First-principles data

- tetragonal TaNbSn in I4mm: r2SCAN modulus of elasticity in shear 88.6 GPa, elastic modulus 226 GPa, Poisson ratio (ν) 0.28, ρ 11.4 g/cm^3, inverse volume compressibility 170 GPa, universal anisotropy index (5G_V/GR + KV/KR − 6) 0.22
- Hf4RhIr3 in I4/mmm: r2SCAN modulus of elasticity in shear 37.8 GPa, elastic modulus 106 GPa, Poisson ratio (ν) 0.41, ρ 16.5 g/cm^3, inverse volume compressibility 189 GPa, universal anisotropy index (5G_V/GR + KV/KR − 6) 1.8